Computed values

Ir$_{2}$SrB$_{2}$ (Fddd), B-site Ga (GaB), 1 in 12 by rev-vdW-DF2 -> density of states within about 0.4 eV of the Fermi level 0.210 states/eV per atom